Calculated properties

LDA predicts that the (100) surface of Si2GeSn (Pmma) (4.0 Å film, hydrogen-capped) has a CBM depth below vacuum of 3.69 eV.
SCAN gives YScAlInN4 (Pmm2) (remark: doubtful: it includes the strain energy of another functional's geometry) a ΔE_mix vs. Pmm2 YScIn₂N₄ and Pmm2 YScAl₂N₄ of 21.34 meV atom⁻¹.
PBE+D3(BJ) predicts that antimonic oxide (Cmcm) has an a of 3.991 Å, a b of 10.16 Å and a c of 9.733 Å.
PBE predicts that BaCaNbO₆Ti (P4mm) has a volume per atom of 13.0 Å^3/atom.
LDA gives an isolated sheet of GaIn₃S₄ (remark: doubtful) an ionisation energy of 6.38 eV.
PBE gives neutral interstitial F (Fᵢ) in InN₈Sc₇ (Cmmm) (calculated in a cell of 32 atoms) a calculated largest energy gap near the Fermi level of 0.492 eV and a calculated highest occupied to lowest unoccupied eigenvalue gap of 0.000 eV.
LDA predicts that a substitutional As impurity at the Se site (AsSe) (next to 1 Hg and 5 Sn) in HgSeSnTe (Pm) (doped with 12.5% arsenic and biaxially strained by -1.6% in the (100) plane (tetragonal {100})) (remark: doubtful: it relaxed to a cell whose proportions differ from the given one's by over 8%) has a DOS within ~0.4 eV of E_F of 0.372 states/eV per atom.
HSE06@PBE gives a (110)-oriented surface of FH₃Na₄ (P4/mmm) (film thickness 4.8 Å) a calculated VBM–CBM gap of 4.14 eV.
optB86b-vdW gives NbO₈Ti₃ (Cmmm) a DOS within ~0.4 eV of E_F of 0.494 states/eV per atom.
Experimentally, Al2O3 (R-3c) has a mean surface energy of 1 J/m² (from equilibrium with liquid nickel, sessile drop). rigid-ion Morse (force field) gives a (101̄1)-oriented surface of α-aluminum(III) oxide (R3̄c) (film thickness 6.0 Å) a surface energy σ of 2.23 J/m2.
r2SCAN predicts that a thin film exposing the (101̄0) face of AsKSn (approximately 7 Å thick, with Sb on the outermost As sites) has a CBM depth below vacuum of 3.01 eV.
r2SCAN+D4 predicts that AgCuLi₄Sb₂ (R3m) has a volume per atom of 16.6 Å^3/atom.
PBEsol predicts that a neutral Ta vacancy in Ta2NbIr (Fm-3m) (32-atom cell) has a DOS within ~0.4 eV of E_F of 0.649 states/eV per atom.
PBEsol predicts that O₆PbRuSrZr (I4̄) has an E_f of -2.25 eV/atom.
r2SCAN predicts that a substitutional Pt impurity at the Cu site (PtCu) in CuInSTe (R3m) (1 in every 7 substituted) has an a of 4.201 Å, a c of 20.50 Å, a mean dopant-site bond length (CN = 4) of 2.524 Å and a relative variation of the volume per atom of 0.791 %.
PBE gives a (112̄0)-oriented surface of CHfNNb (R3m) (film thickness 6.4 Å) a mean distance to the closest neighbouring atom of 2.120 Å, a slab thickness between the outermost nuclei of 4.793 Å and a smallest interatomic separation of 2.077 Å.